DFT results

According to r²SCAN+rVV10, a freestanding (111)-oriented monoclinic Hf0.5Zr0.5O2 (P21/c) thin film with a thickness of 5 cation layers (Hf and Zr in alternate planes, with 2 × (O replaced by 2 F) on each face per 49 Å² cell) (remark: not checked against measurements; the k-mesh can miss a band edge) has an electron affinity (from the bulk band edge, face with the higher vacuum level) of 4.25 eV and an electron affinity (from the bulk band edge, face with the lower vacuum level) of 4.19 eV.

According to one-shot HSE06 on r²SCAN+rVV10 orbitals and geometries, a free-standing (110) film of 6 cation layers cut from tetragonal (P42/nmc) HfO2 (indexed on a 3.6 × 3.6 × 5.2 Å cell, at +1.5% biaxial strain, bare, held to its symmetry) (remark: not checked against measurements; keeps its phase only while its symmetry is held; the k-mesh can miss a band edge) has an electron affinity (from the bulk band edge, mean of both faces) of 2.52 eV.

At the HSE06 on r²SCAN+rVV10 geometries level, an isolated slab with 6 metal-atom layers built from bulk antipolar Pbca ZrO2 in the (100) orientation (indexed on a 10.1 × 5.3 × 5.1 Å cell, with 1 HF taken up on each face per 27 Å² cell) (remark: not checked against measurements; sensitive to the arrangement of H; the k-mesh can miss a band edge) shows an electron affinity (from the bulk band edge, mean of both faces) of 3.66 eV.